First-principles data

Calculations on Mg2Co5AlB2 (P4/mbm) with DFT (r2SCAN) yield a width of the hyperbolic region of 0.00 eV and an average interband contribution to Im(ε) in the 800–2500 nm range of 26.
Calculations on IrIn6Sb2 (P-62m) with r²SCAN+rVV10 yield a width of the hyperbolic region of 0.00 eV and an average interband contribution to Im(ε) in the 800–2500 nm range of 58.
With DFT (r2SCAN), we obtain for Y4ScCu5 (P4/mmm) a width of the hyperbolic region of 0.00 eV and an average interband contribution to Im(ε) in the 800–2500 nm range of 31.
With DFT (r2SCAN), we obtain for NiAg3Al6 (Pnnm) a width of the hyperbolic region of 0.00 eV and an average interband contribution to Im(ε) in the 800–2500 nm range of 44.
Calculations on Ca8MgRh2 (C2/m) with DFT (r2SCAN) yield a width of the hyperbolic region of 0.00 eV and an average interband contribution to Im(ε) in the 800–2500 nm range of 31.
With DFT (r2SCAN), we obtain for Pd2Au3Sn2 (C2/m) a width of the hyperbolic region of 0.00 eV and an average interband contribution to Im(ε) in the 800–2500 nm range of 41.
With DFT (r2SCAN), we obtain for YMg11Zn (C2/m) a width of the hyperbolic region of 0.00 eV and an average interband contribution to Im(ε) in the 800–2500 nm range of 63.
Calculations on Sc2CuGa2 (P4/mbm) with DFT (r2SCAN) yield a width of the hyperbolic region of 0.00 eV and an average interband contribution to Im(ε) in the 800–2500 nm range of 30.
Calculations on MgPt4Zn8 (I4/mmm) with DFT (r2SCAN) yield a width of the hyperbolic region of 0.00 eV and an average interband contribution to Im(ε) in the 800–2500 nm range of 23.
Calculations on Ni4PdAlAs (P4/mmm) with DFT (r2SCAN) yield a width of the hyperbolic region of 0.00 eV and an average interband contribution to Im(ε) in the 800–2500 nm range of 49.
Calculations on Mg3Pt2Ge3 (Cmcm) with DFT (r2SCAN) yield a width of the hyperbolic region of 0.00 eV and an average interband contribution to Im(ε) in the 800–2500 nm range of 34.
With DFT (r2SCAN), we obtain for Hf2Ni2Al (Cmmm) a width of the hyperbolic region of 0.00 eV and an average interband contribution to Im(ε) in the 800–2500 nm range of 36.